{"formula": "Sc2NbCo5B2", "sg": "P4/mbm", "xc": "DFT-r2SCAN", "Sc magnetic moment [μB]": -0.18, "Nb magnetic moment [μB]": -0.08, "B magnetic moment [μB]": -0.05}
{"formula": "Pd3Te4", "sg": "R-3m", "xc": "r2SCAN+rVV10", "abs. cross section per particle volume (small sphere in water, 400–700 nm) [μm²/μm³]": 19, "abs. cross section per particle volume (small sphere in water, 700–1350 nm) [μm²/μm³]": 2.8}
{"formula": "CaY2Ag", "sg": "P4mm", "xc": "DFT-r2SCAN", "reflectivity for light of wavelength 450 nm [%]": 51, "reflectivity for light of wavelength 550 nm [%]": 54, "reflectivity for light of wavelength 633 nm [%]": 54, "reflectivity for light of wavelength 650 nm [%]": 55}
{"formula": "Li6NBr3", "sg": "Ibca", "xc": "DFT-HSE06", "theoretical E_g^dir [eV]": 3.49, "theoretical E_g^SOC [eV]": 3.48}
{"formula": "TaSe4", "sg": "P4/mcc", "xc": "DFT-r2SCAN", "interband ε_2 at 3 eV": 12, "interband ε_2 at 5 eV": 9.7}
{"formula": "Ni2Cu3", "sg": "R-3m", "xc": "DFT-r2SCAN", "interband ε_2 at 3 eV": 10, "interband ε_2 at 5 eV": 4.6}
{"formula": "CaAl2Si3O10", "sg": "Cc", "xc": "DFT-r2SCAN", "splitting of the top two valence bands [eV]": 0.00}
{"formula": "K3Ag2CeCl9", "sg": "P-3m1", "xc": "r2SCAN+rVV10", "d_NN(Ag–Cl) [Å]": 2.60, "d_NN(Ce–Cl) [Å]": 2.63, "d_NN(K–Cl) [Å]": 3.15}